compound & space group & system & method & result \\
\hline
rhombohedral VPbO2 & R-3m, No. 166 & -2% uniaxial strain along [11-20] & BEEF-vdW & near-Fermi-level density of states (DOS, window half-width ≈ 0.2 eV) 0.825 states/eV per atom; mean Fermi velocity ⟨v_F⟩ 2.325 10⁵ m/s; spin polarization around the Fermi energy 90.26 %; largest local spin magnetic moment μ_spin 1.743 Bohr magnetons; strain energy per atom -2.178 meV atom⁻¹; uniaxial stress σ (positive in tension) -1.106 GPa \\
orthorhombic RuCuAl6 & Cmmm, No. 65 & - & LDA & near-Fermi-level density of states (DOS, window half-width ≈ 0.2 eV) 0.393 states/eV per atom \\